DFT results

formula & space group & system & theory & remark & result \\
\hline
IrSiGe & No. 31 & - & PBEsol & - & electronic density of states near the Fermi level (within about 0.2 eV) 0.329 states/eV per atom; isotropic shear modulus μ (Hill approximation) 76.14 GPa; isotropic Young's modulus in the Voigt–Reuss–Hill (VRH) scheme 197.8 GPa; VRH Poisson's ratio 0.299; longitudinal sound velocity vl (polycrystalline) 5.141 km s⁻¹; speed of sound (shear waves, polycrystal) 2.752 km s⁻¹ \\
Ti2AgAl3 & No. 65 & +1.5% (010) biaxial strain & HSE12 & - & electronic density of states near the Fermi level (within about 0.2 eV) 0.238 states/eV per atom; energy difference ΔE with respect to the unstrained lattice 4.726 meV per atom; average in-plane stress (tensile positive) 3.057 GPa \\
MoAl & Cm & on the lattice of VAl & BEEF-vdW & - & electronic density of states near the Fermi level (within about 0.2 eV) 0.686 states/eV per atom \\
SrRh2As2 & No. 139 & +3.6% [001] uniaxial strain, lateral dimensions fixed & r²SCAN & - & electronic density of states near the Fermi level (within about 0.2 eV) 0.612 states/eV per atom; energy difference ΔE with respect to the unstrained lattice 6.851 meV per atom; uniaxial stress (tension positive) 3.035 GPa \\
NbTi3N4 & No. 47 & - & r²SCAN & - & electronic density of states near the Fermi level (within about 0.2 eV) 0.399 states/eV per atom \\
HfTi4Mn & No. 12 & -2.4% (001) biaxial strain & LDA & - & electronic density of states near the Fermi level (within about 0.2 eV) 0.902 states/eV per atom \\
Zr2CoSi2 & No. 12 & - & HISS & - & electronic density of states near the Fermi level (within about 0.2 eV) 0.408 states/eV per atom \\
Pd4Se & No. 114 & -1% (001) biaxial strain & SCAN+rVV10 & - & electronic density of states near the Fermi level (within about 0.2 eV) 0.431 states/eV per atom; energy difference ΔE with respect to the unstrained lattice 1.299 meV per atom; average in-plane stress (tensile positive) -1.390 GPa \\
Ti3Mo2 & No. 166 & -1% (0001) biaxial strain & r2SCAN-L & - & electronic density of states near the Fermi level (within about 0.2 eV) 1.288 states/eV per atom; energy difference ΔE with respect to the unstrained lattice 3.603 meV per atom; average in-plane stress (tensile positive) -3.007 GPa \\
Cr2Mn & No. 63 & ε_biax = +1.6% in the (010) plane, all other strains zero & HSE06 & - & electronic density of states near the Fermi level (within about 0.2 eV) 0.694 states/eV per atom; energy difference ΔE with respect to the unstrained lattice 11.72 meV per atom; average in-plane stress (tensile positive) 10.38 GPa \\
WTiSi2C4 & No. 156 & - & HSE06 & doubtful: the average over energy may be far from the value at the Fermi level itself, and can even change the other way & electronic density of states near the Fermi level (within about 0.2 eV) 0.237 states/eV per atom \\
BaCu2Sn2 & No. 12 & - & WC & - & electronic density of states near the Fermi level (within about 0.2 eV) 0.492 states/eV per atom \\
WC-type molybdenum monophosphide & - & [11-20], [1-100] shear strain component = +2.25% & r²SCAN & - & electronic density of states near the Fermi level (within about 0.2 eV) 0.378 states/eV per atom; mean Fermi velocity ⟨vF⟩ 6.316 10⁵ m/s; polarization-averaged intraband plasma energy 5.484 eV; ρ × λ (directional average) 11.45 10⁻¹⁶ Ω m²; energy difference ΔE with respect to the unstrained lattice 2.729 meV per atom; shear stress σs 2.678 GPa \\
TiIrGa5 & No. 123 & - & LDA & - & electronic density of states near the Fermi level (within about 0.2 eV) 0.468 states/eV per atom \\
ZrV3N4 & I4/mmm & - & LDA & - & electronic density of states near the Fermi level (within about 0.2 eV) 0.869 states/eV per atom \\
AlZrZnSn & No. 47 & - & r2SCAN+D3(BJ)-ATM & - & electronic density of states near the Fermi level (within about 0.2 eV) 0.432 states/eV per atom; mean Fermi velocity ⟨vF⟩ 6.319 10⁵ m/s \\